Calculated properties

DFT (LDA) run on C1b MnRhSb(110) surface, 10.6 Å thick film finished: D(E) averaged from about 0.2 eV below to about 0.2 eV above EF = 0.711 states/eV per atom, spin polarization ratio near the Fermi energy = 0.73 %, largest atomic spin magnetic moment = 3.732 μ_B
DFT (LDA) run on V4Fe5Ga (P4/mmm) finished: D(E) averaged from about 0.2 eV below to about 0.2 eV above EF = 1.142 states/eV per atom, spin polarization ratio near the Fermi energy = 56.15 %, largest atomic spin magnetic moment = 0.813 μ_B